Calculated properties

HSE06 with spin–orbit coupling predicts that the Si0.4375Ge0.5625–Si0.0625Ge0.9375 heterointerface on a (001) Si0.0625Ge0.9375 substrate has a CBO (Si0.0625Ge0.9375 − Si0.4375Ge0.5625) of 0.267 eV, a VBO (Si0.4375Ge0.5625 − Si0.0625Ge0.9375) of -0.225 eV, a computed band gap E_g of Si0.4375Ge0.5625 of 0.740 eV and a computed band gap E_g of Si0.0625Ge0.9375 of 0.783 eV.

HSE06 with spin–orbit coupling predicts that the Al0.25Ga0.75As–Al0.75Ga0.25As heterointerface on a (001) Al0.75Ga0.25As substrate has a CBO (Al0.75Ga0.25As − Al0.25Ga0.75As) of 0.073 eV, a VBO (Al0.25Ga0.75As − Al0.75Ga0.25As) of 0.298 eV, a computed band gap E_g of Al0.25Ga0.75As of 1.605 eV and a computed band gap E_g of Al0.75Ga0.25As of 1.976 eV.

HSE06 with spin–orbit coupling gives the Cd0.125Zn0.875O–ZnO heterointerface on a (10−10) ZnO substrate a CBO (ZnO − Cd0.125Zn0.875O) of 0.269 eV, a computed band gap E_g of Cd0.125Zn0.875O of 2.148 eV and a computed band gap E_g of ZnO of 2.471 eV.

a dielectric-dependent hybrid with spin–orbit coupling gives the La0.5Y0.5InO3–PbSnO3 heterointerface on a (001) LaInO3 substrate (remark: this method failed a lab check: barrier for electrons) a CBO (PbSnO3 − La0.5Y0.5InO3) of -1.277 eV.

a dielectric-dependent hybrid with spin–orbit coupling predicts that K0.5Na0.5NbO3/KTaO3 on SrTiO3(001) (remark: this method failed a lab check: barrier for electrons) has a CBO (KTaO3 − K0.5Na0.5NbO3) of 0.570 eV.

HSE06 with spin–orbit coupling gives the GaAs0.5Sb0.5–In0.5Al0.375Ga0.125As heterointerface on a (001) InP substrate a CBO (In0.5Al0.375Ga0.125As − GaAs0.5Sb0.5) of -0.116 eV, a VBO (GaAs0.5Sb0.5 − In0.5Al0.375Ga0.125As) of 0.569 eV, a computed band gap E_g of GaAs0.5Sb0.5 of 0.741 eV and a computed band gap E_g of In0.5Al0.375Ga0.125As of 1.194 eV.

HSE06 with spin–orbit coupling predicts that Al0.25Ga0.75N/In0.125Al0.625Ga0.25N on AlN(0001) has a CBO (In0.125Al0.625Ga0.25N − Al0.25Ga0.75N) of -0.027 eV, a computed band gap E_g of Al0.25Ga0.75N of 3.856 eV and a computed band gap E_g of In0.125Al0.625Ga0.25N of 3.866 eV.

a dielectric-dependent hybrid with spin–orbit coupling gives the β-Ga2O3–β-In0.25Ga1.75O3 heterointerface on a (001) β-Ga2O3 substrate a CBO (β-In0.25Ga1.75O3 − β-Ga2O3) of -0.168 eV, a computed band gap E_g of β-Ga2O3 of 5.041 eV and a computed band gap E_g of β-In0.25Ga1.75O3 of 4.863 eV.

HSE06 with spin–orbit coupling gives the AlAs0.5Sb0.5–AlAs0.625Sb0.375 heterointerface on a (001) InP substrate a CBO (AlAs0.625Sb0.375 − AlAs0.5Sb0.5) of -0.098 eV, a VBO (AlAs0.5Sb0.5 − AlAs0.625Sb0.375) of 0.054 eV, a computed band gap E_g of AlAs0.5Sb0.5 of 1.566 eV and a computed band gap E_g of AlAs0.625Sb0.375 of 1.523 eV.

HSE06 with spin–orbit coupling predicts that the In0.8125Al0.1875As–Al0.5Ga0.5Sb heterointerface on a (110) GaSb substrate has a CBO (Al0.5Ga0.5Sb − In0.8125Al0.1875As) of 1.155 eV, a VBO (In0.8125Al0.1875As − Al0.5Ga0.5Sb) of -0.482 eV, a computed band gap E_g of In0.8125Al0.1875As of 0.479 eV and a computed band gap E_g of Al0.5Ga0.5Sb of 1.152 eV.

HSE06 with spin–orbit coupling gives the AlP–In0.0625Al0.375Ga0.5625As0.1875P0.8125 heterointerface on a (001) AlP0.75Sb0.25 substrate a CBO (In0.0625Al0.375Ga0.5625As0.1875P0.8125 − AlP) of 0.401 eV, a VBO (AlP − In0.0625Al0.375Ga0.5625As0.1875P0.8125) of -0.448 eV, a computed band gap E_g of AlP of 1.908 eV and a computed band gap E_g of In0.0625Al0.375Ga0.5625As0.1875P0.8125 of 1.861 eV.

HSE06 with spin–orbit coupling gives Al0.625Ga0.375Sb/InAs0.9375Sb0.0625 on InAs(110) a CBO (InAs0.9375Sb0.0625 − Al0.625Ga0.375Sb) of -1.317 eV, a VBO (Al0.625Ga0.375Sb − InAs0.9375Sb0.0625) of 0.311 eV, a computed band gap E_g of Al0.625Ga0.375Sb of 1.227 eV and a computed band gap E_g of InAs0.9375Sb0.0625 of 0.221 eV.